ωB97X-D3(BJ) predicts that gaseous Ti(MeCp)Cl3⁺ (doublet, cation of: trichloro(methylcyclopentadienyl)titanium) has a smallest Cl-Ti-MeCp angle of 108 degrees and a largest Cl-Ti-MeCp angle of 114 degrees.